DFT results

* amorphous GeS2 network, one H2 molecule, at the transition state in the bottleneck of one simulation cell, centered 2.27 Å from the nearest atom of the unperturbed glass, shortest contact H···S 2.56 Å: r²SCAN+rVV10 (remark: a learned potential made the glass; the top is approximate, as no saddle converged) Bader charge q_mol of the molecule -0.02 e, intramolecular bond length 0.745 Å, max. glass-atom displacement 0.63 Å, ΔE_strain of the amorphous host 0.18 eV
* bare Ru(0001) surface, surface Ru atom (bonded to H and 9 Ru, and to Si of the adsorbate; 0.1 Å above the adsorbate-free surface's top heavy atom; one of 2 alike) beside reacted SiH2Cl2 (split into Cl2Si (on Ru) and 2 × H (on Ru)), surface coverage 0.99 nm⁻²: r²SCAN+rVV10 (remark: other products may be lower) Ru-H bond distance 1.80 Å, min. Ru-Ru bond distance 2.64 Å, longest Ru–Ru bond length 2.79 Å, Ru–Si(ads) bond length 2.32 Å
* threefold-coordinated C atom with one dangling bond and three Si neighbours, near the interface between SiO2 and the polar (0001) and (000-1) faces of 4H-SiC (model no. 2), 0.8 Å into the 4H-SiC from interface 2, the C face, (000-1), of 4H-SiC against SiO2, total charge 0, reaction: C• + H2 → C-H + H: r²SCAN+rVV10 + transition-state theory with a kT/h prefactor (remark: one path at one site in one model; the same calculation in HSE06 missed its lab check) common logarithm of the forward rate coefficient in s⁻¹, with zero-point correction, at 125 °C 3.3, common logarithm of the forward rate coefficient in s⁻¹, with zero-point correction, at 400 °C 7.4, decadic logarithm of the ZPVE-corrected rate constant of the reverse reaction in s⁻¹ at 125 °C 5.2, decadic logarithm of the ZPVE-corrected rate constant of the reverse reaction in s⁻¹ at 400 °C 8.6
* amorphous HfO2 with 6.7 OH per nm², reaction [C4H9O3P]H* + HfI4 → [C4H9O3P]HfI3* + HI at a full inhibitor layer of butylphosphonic acid (bound by BuPO3H2 + OH* → PC4H10O3* + H2O; 3.3 per nm²), less one molecule per cell,, 1.19 nm² cell: optB88-vdW//r²SCAN+rVV10 (remark: not checked against measurements; one patch of a glass that a learned potential made) transition-state energy referenced to the reactants at infinite separation -0.66 eV, surface reaction barrier starting from the adsorbed state 0.89 eV, energy change of reaction from isolated reactants to adsorbed products -2.03 eV, ΔE_rxn (separated reactants → separated products) -1.23 eV
* cubic indium oxide, substitutional N on the O site adjacent to substitutional N on the O site (NO–NO), charge +1, spin 1/2, about C2 symmetry, nucleus: In with 5 O at 2.17 to 2.20 Å and 1 N at 2.28 Å, 2.28 Å from the atom with the most spin, mean of 2 alike: HSE (remark: rough, as it's sensitive to the k-mesh; the isotropic part lacks core polarization) A(¹¹⁵In) principal value (smallest in magnitude) -25.5 MHz, intermediate-magnitude principal value of the ¹¹⁵In hyperfine tensor -38.9 MHz, largest-magnitude principal value of the ¹¹⁵In hyperfine tensor -40.7 MHz
* gaseous RuHCl3⁺, doublet, rearranged, cation of: trichlorohydridoruthenium: ωB97X-D3(BJ) (remark: a ground state's spin is unsure) zero-point energy correction 0.329 eV, harmonic wavenumber of the lowest-frequency vibration 98 cm-1, highest vibrational frequency in the harmonic approximation 2844 cm-1
* reaction H2* → 2 H* on Si-terminated hexagonal MoSi2(10-11): optB88-vdW//rev-vdW-DF2 (remark: the same calculation in rev-vdW-DF2 missed its lab check) activation energy from the adsorbed reactant 0.77 eV, transition-state level on the energy profile, with the gas-phase reactant as zero 0.69 eV
* a-InGaZnO4 (cooling rate 270 K/ps), O atom (bonded to 2 In and 1 Zn; to 2 In and 2 Zn without the defect; 2.32 Å from the defect) at an O vacancy holding one H (charge -1; as H on metal; the missing O was bonded to 2 In and 1 Ga; nearest metals Zn at 1.7 Å, In at 2.0 Å, In at 2.5 Å, Zn at 3.0 Å and Ga at 3.5 Å): r²SCAN (remark: not checked against measurements; a learned potential made the glass; it may ionize in a larger cell; metals trap two of the electrons, and in HSE06 such forms are almost never as stable as charge +1; without the cell's charged background, about 0.2 eV higher per unit of positive charge; with the core hole its sign may differ) O 1s XPS binding energy shift (initial-state approximation) referenced to the mean of all O sites in the defect-free film -0.32 eV, initial-state O 1s core-level binding energy shift relative to the same atom in the defect-free structure 0.25 eV